{"formula": "MgCd3SSe3", "sg": "Cm", "xc": "r2SCAN meta-GGA", "orientationally averaged effective hole mass (harmonic average) [m0]": 0.387}
{"formula": "YBO₂Se", "sg": "Cmc2₁", "xc": "TASK", "remark": "doubtful", "orientationally averaged effective hole mass (harmonic average) [m0]": 0.845}
{"formula": "NaBa₂Sr₂Ta₃O₁₂", "sg": "Fmmm", "xc": "r2SCAN meta-GGA", "remark": "doubtful", "orientationally averaged effective hole mass (harmonic average) [m0]": 1.127}
{"formula": "SnSi3Se8", "sg": "C2", "xc": "DFT (PBEsol)", "orientationally averaged effective hole mass (harmonic average) [m0]": 0.514, "Hill-averaged shear modulus G_H [GPa]": 12.29, "polycrystalline Young's modulus (Hill) [GPa]": 30.53, "maximum phonon frequency at Γ (simulation cell) [cm⁻¹]": 445.5, "isotropic Poisson ratio (VRH)": 0.242, "isotropic aggregate V_P [km s⁻¹]": 2.898}
{"formula": "ordered In₀.₂₅Al₀.₅Ga₀.₂₅P₀.₅Sb₀.₅", "sg": "P1", "xc": "MS2", "orientationally averaged effective hole mass (harmonic average) [m0]": 0.229}
{"formula": "PbBiO2F", "sg": "P21/m", "xc": "r2SCAN+rVV10", "remark": "doubtful", "orientationally averaged effective hole mass (harmonic average) [m0]": 1.589}
{"formula": "TiGe2O6", "sg": "C222", "xc": "revTPSS", "remark": "doubtful", "orientationally averaged effective hole mass (harmonic average) [m0]": 3.391}
{"formula": "CdGeBr₄", "sg": "C2/m", "xc": "rev-vdW-DF2", "remark": "doubtful", "orientationally averaged effective hole mass (harmonic average) [m0]": 1.344}